Simulation summary

NaZnP (space group P63/mmc) by DFT (r2SCAN) -> magnetic moment 0.00 μB/atom
YOI (space group P4/nmm) by r2SCAN+D4 -> magnetic moment 0.00 μB/atom
KAg2TaSe4 (space group Ama2) by r2SCAN+rVV10 -> magnetic moment 0.00 μB/atom
Cs2AgLuCl6 (space group Fm-3m) by r2SCAN+rVV10 -> magnetic moment 0.00 μB/atom
KLiS (space group P4/nmm) by DFT (r2SCAN) -> magnetic moment 0.00 μB/atom
FeAs2 (space group Pnnm) by DFT (r2SCAN) -> magnetic moment 0.00 μB/atom
Hf2PbC MAX phase by DFT (r2SCAN) -> magnetic moment 0.00 μB/atom
Ta4NiGe (space group P4/mcc) by DFT (r2SCAN) -> magnetic moment 0.00 μB/atom
K4BeAs2 (space group R-3m) by r2SCAN+rVV10 -> magnetic moment 0.00 μB/atom
MgHg3Te4 (space group P-43m) by r2SCAN+rVV10 -> magnetic moment 0.00 μB/atom
CsPbBr3 (space group Cmcm) by r2SCAN+rVV10 -> magnetic moment 0.00 μB/atom
L10 CuAu (space group P4/mmm) by DFT (r2SCAN) -> magnetic moment 0.00 μB/atom
SrZnAl3 (space group I4mm) by DFT (r2SCAN) -> magnetic moment 0.00 μB/atom
full-Heusler Fe2NbAl by DFT (r2SCAN) -> magnetic moment 0.00 μB/atom
ZrRhSb (space group F-43m) by r2SCAN+rVV10 -> magnetic moment 0.00 μB/atom
Ca2BiBr (space group R-3m) by r2SCAN+rVV10 -> magnetic moment 0.00 μB/atom
SmPtSi (space group I41md) by DFT (r2SCAN) (remark: 4f moments left out) -> magnetic moment 0.00 μB/atom